Calculated properties

- Au6GaAlH12 [R-3m, #166]: SevenNet-l3i5 (machine-learned potential) formation energy from the elements 0.37 eV/atom
- Al3N2P [Imm2]: SevenNet-0 (machine-learned potential) formation energy from the elements -0.94 eV/atom
- WRe3 [P4/mmm, #123]: DFT (PBEsol) formation energy from the elements 0.21 eV/atom
- Sn2C3Si3 [P3m1, #156]: DFT (PBE) formation energy from the elements 0.56 eV/atom
- CoNi3SiPb3 [Pm, #6]: DFT (PBEsol) formation energy from the elements 0.03 eV/atom
- ZrIr2 [Fd-3m]: SCAN (remark: doubtful: it includes the strain energy of another functional's geometry) formation energy from the elements -0.87 eV/atom
- ordered Hf0.375Zr0.625Si [Pm, #6]: WC formation energy from the elements -0.98 eV/atom
- CaZnSeTe [P3m1, #156]: MACE-MPA-0 (machine-learned potential) formation energy from the elements -1.10 eV/atom